Q: What does DFT-LDA give for the (010) surface of Sn2GeSi (space group Pm) (14.8 Å film, hydrogen-capped)?
A: The ionization potential is 4.38 eV.

Q: What does DFT (r2SCAN) give for SrZn2F6 (space group P-31m)?
A: The lattice constant a is 5.308 Å and the lattice constant c is 5.214 Å.

Q: What does DFT (PBEsol) give for neutral antisite potassium on the sodium sublattice (KNa) (site 2 of 2) in KNa2AsI6 (space group R3, No. 146) (40-atom cell, chemical potentials of the pure elements)?
A: The formation energy is -0.37 eV.

Q: What does rMGGAC give for the (10-11) surface plane of intermetallic Ba2Au3 (space group R-3m, No. 166) (slab thickness = 12.2 Å)?
A: The density of states within about 0.2 eV of the Fermi level is 0.614 states/eV per atom.

Q: What does HSE03 give for neutral antisite titanium on the niobium sublattice (TiNb) (next to 8 Nb) in intermetallic TiNb3 (space group Fm-3m, No. 225) (supercell of 32 atoms)?
A: The density of states within about 0.4 eV of the Fermi level is 1.460 states/eV per atom.

Task: estimate the MACE-MPA-0 (machine-learned potential) result for intermetallic Hf5Mn4Ru (space group P4/mmm, No. 123).
Answer: volume 16.2 Å³ per atom

Task: estimate the DFT (r2SCAN) result for intermetallic RuNi7 (space group Fm-3m, No. 225).
Answer: density of states within about 0.4 eV of the Fermi level 1.065 states/eV per atom, spin polarisation near the Fermi level -63.48 % and largest spin moment on one atom 1.572 μB

Task: estimate the HSEsol result for the (110) surface of Sc4PdIn3 (space group P4/mmm) (9.3 Å film).
Answer: work function 3.81 eV

Task: estimate the r2SCAN+rVV10 result for the (11-20) surface plane of Ta2Nb2CN (space group P3m1, No. 156) (slab thickness = 9.3 Å).
Answer: work function 3.62 eV

Q: What does DFT (PBEsol) give for Y2S2Se (space group Immm, No. 71) (remark: without LO-TO splitting)?
A: The highest zone-center phonon frequency is 305 cm⁻¹.

Task: estimate the rVV10 result for the (100) surface of Ba2Cu2O3 (space group C2/m) (19.4 Å film).
Answer: electron affinity 1.98 eV

Q: What does r2SCAN+D3(BJ) give for N substituting for O (site 2 of 2) in CaSn2O3 (space group Pnma) (4.17% N)?
A: The net spin moment of the cell is 1 μB and the largest spin moment on one atom is 0.470 μB.

Task: estimate the DFT (r2SCAN) result for neutral antisite silver on the lanthanum sublattice (AgLa) in magnesium lanthanum silver silicide (MgLaAgSi2) (space group I-4m2, No. 119) (25-atom cell, chemical potentials of the pure elements).
Answer: formation energy 3.65 eV

Q: What does PET-OMat-S (machine-learned potential) give for intermetallic Sc2PdCu2 (space group I4/mmm, No. 139)?
A: The volume is 16.4 Å³ per atom.

Q: What does DD-RSH-CAM give for a neutral O vacancy (next to 2 Mg and 2 Ti) in MgTiO3 (space group P-1) (30-atom cell)?
A: The calculated widest gap near the Fermi level is 3.909 eV and the calculated gap between filled and empty levels is 3.723 eV.
In the lab, undoped MgTiO3 (R-3) shows a band gap of 3.7 eV (298 K).

Q: What does HISS give for RbAg3Br6 (space group P1)?
A: The calculated widest gap near the Fermi level is 2.842 eV and the calculated gap between filled and empty levels is 0.846 eV.

Task: estimate the r2SCAN+D3(BJ)-ATM result for a neutral vacancy on the oxygen sublattice (v_O) (site 1 of 3) in beryllium vanadium oxide (BeV2O6) (space group C2, No. 5) (supercell of 36 atoms) (remark: doubtful: differences from other cells or methods may come from unequal k-meshes, smearings or other settings).
Answer: largest spin moment on one atom 0.746 μB

Task: estimate the optPBE-vdW result for Ga substituting for Al (next to 6 Al and 4 Ni) in CaNi5Al7 (space group C2) (1 in 14) (remark: doubtful: it includes the strain energy of another functional's geometry).
Answer: substitution energy 0.28 eV

Task: estimate the r2SCAN+SOC result for Cd substituting for Mg in Mg2AuZn3 (space group R-3m) (1 in 8).
Answer: density of states within about 0.4 eV of the Fermi level 0.231 states/eV per atom

Task: estimate the DFT (PBEsol) result for Bi substituting for Zr in Hf3ZrO8 (space group I-42m) (1 in 5).
Answer: substitution energy 8.12 eV

Q: What does DFT (r2SCAN) give for palladium disulfide (PdS2) (space group Pnnm, No. 58)?
A: The density of states within about 0.4 eV of the Fermi level is 0.535 states/eV per atom.

Task: estimate the hybrid DFT (HSE06) result for Sc2TaV5Ru8 (space group I4/mmm) (remark: doubtful: it includes the strain energy of another functional's geometry).
Answer: formation energy -0.49 eV per atom

Task: estimate the HISS result for a neutral Ge vacancy (site 5 of 6) in SnGe6 (space group R-3m) (42-atom cell).
Answer: density of states within about 0.4 eV of the Fermi level 0.122 states/eV per atom

Q: What does HSE12+SOC give for a sheet of WMoSSe3 (space group Pmc21) (2 layers)?
A: The calculated smallest direct gap is 1.776 eV.